ωB97M-V//ωB97X-D3(BJ) gives gaseous SnCl(NMe2)2 (name: chlorobis(dimethylamido)tin) (remark: spin-contaminated) a Sn 5p character of the vertically ionized orbital of 15 %.